Computed values

With r2SCAN ΔSCF on r2SCAN+rVV10 geometries, we obtain for a surface Si atom (bonded to 3 Si, and to O of the adsorbate; 0.2 Å below the adsorbate-free surface's top heavy atom) beside reacted Si(OEt)4 (split into C6H15O3Si (on Si) and C2H5O (on Si)) on bare Si(100), with buckled dimers (p(2×2)) (coverage 0.85 per nm²) (remark: its lab check passed, but had no case like this; other products may be lower) a Si 2p3/2 core-level binding energy (CLBE, from the surface's pre-adsorption vacuum level, aligned to one measured peak) of 104.97 eV, a Si 2p3/2 CLS relative to the substrate component of 0.72 eV, a Si 2p3/2 BE shift from the substrate line (initial-state part only) of 0.47 eV and a final-state contribution to the Si 2p3/2 core-level shift relative to the substrate peak of 0.25 eV.